amorphous InGaZnO4 quenched at 270 K/ps, In atom (bonded to 5 O; 3.78 Å from the defect) at an O vacancy (charge +2; the missing O was bonded to 2 In and 2 Zn; nearest metals In at 2.4 Å, Zn at 2.4 Å, In at 2.4 Å, Zn at 2.5 Å and Zn at 3.2 Å) by HSE06 on r2SCAN geometries (remark: such values missed their lab check, which had only other elements; a learned potential made the glass) => ¹¹⁵In quadrupole coupling C_Q (eQV_zz/h) 352 MHz
In-Ga-Zn oxide (amorphous, 1:1:2 metal atomic ratio), In atom (bonded to 5 O; 3.83 Å from the defect) at an O vacancy holding two H (charge +2; as one H on metal and a hydroxyl; the missing O was bonded to 3 In and 1 Zn; nearest metals Zn at 1.9 Å, In at 2.0 Å, In at 2.3 Å, In at 2.9 Å and Zn at 3.7 Å) by HSE06 on r2SCAN geometries (remark: such values missed their lab check, which had only other elements; a learned potential made the glass) => ¹¹⁵In quadrupole coupling C_Q (eQV_zz/h) 188 MHz
In-Ga-Zn oxide (amorphous, 3:1:1 metal atomic ratio), In atom (bonded to 6 O; 3.71 Å from the defect) at an O vacancy (charge 0; the missing O was bonded to 2 In, 1 Ga and 1 Zn; nearest metals In at 1.4 Å, Ga at 1.7 Å, Zn at 2.5 Å, In at 2.5 Å and In at 3.7 Å) by HSE06 on r2SCAN geometries (remark: such values missed their lab check, which had only other elements; a learned potential made the glass) => ¹¹⁵In quadrupole coupling C_Q (eQV_zz/h) -221 MHz
In-Ga-Zn oxide (amorphous, 2:1:2 metal atomic ratio), In atom (bonded to 6 O; 3.56 Å from the defect) at interstitial H (charge -1; as H on metal; nearest metals Ga at 1.6 Å, Ga at 2.1 Å, Zn at 2.9 Å, Ga at 3.2 Å and Ga at 3.2 Å) by LAK on r2SCAN geometries (remark: such values missed their lab check, which had only other elements; a learned potential made the glass; usually not the lowest form at this charge; the sign means little, as η is near 1) => ¹¹⁵In quadrupole coupling C_Q (eQV_zz/h) 199 MHz
amorphous In-Zn oxide (In:Zn = 5:1), In atom (bonded to 6 O at 2.14 to 2.43 Å), defect-free, quenched sample 1 by HSE06 on r2SCAN geometries (remark: such values missed their lab check, which had only other elements; a learned potential made the glass) => ¹¹⁵In quadrupole coupling C_Q (eQV_zz/h) -206 MHz
In-Ga-Zn oxide (amorphous, 10:1:1 metal atomic ratio), In atom (bonded to 7 O; to 6 O without the defect; 3.61 Å from the defect) at interstitial H (charge +1; as a hydroxyl; nearest metals In at 2.6 Å, In at 2.7 Å, In at 2.8 Å, Ga at 3.0 Å and In at 3.2 Å) by LAK on r2SCAN geometries (remark: such values missed their lab check, which had only other elements; a learned potential made the glass) => ¹¹⁵In quadrupole coupling C_Q (eQV_zz/h) 147 MHz
In-Ga-Zn oxide (amorphous, 2:1:3 metal atomic ratio), In atom (bonded to 5 O at 2.09 to 2.18 Å) (the lower in coupling of 2 such), pristine, quenched model 2 by r2SCAN meta-GGA (remark: such values missed their lab check, which had only other elements; a learned potential made the glass) => ¹¹⁵In quadrupole coupling C_Q (eQV_zz/h) 190 MHz, EFG asymmetry parameter η 0.43
In-Ga-Zn oxide (amorphous, 4:1:1 metal atomic ratio), In atom (with a share of the trapped electrons; neighbours O at 2.13, 2.18 and 2.21 Å; nearest metal In at 2.74 Å; 2.69 Å from the defect) at interstitial H (charge -1; as a hydroxyl; nearest metals Ga at 2.5 Å, In at 2.6 Å, In at 2.7 Å, Ga at 2.8 Å and In at 3.1 Å) by LAK on r2SCAN geometries (remark: such values missed their lab check, which had only other elements; a learned potential made the glass; metals trap two of the electrons, and in HSE06 such forms are almost never as stable as charge +1; includes a lasting rearrangement of the glass) => ¹¹⁵In quadrupole coupling C_Q (eQV_zz/h) 366 MHz, EFG asymmetry parameter η 0.42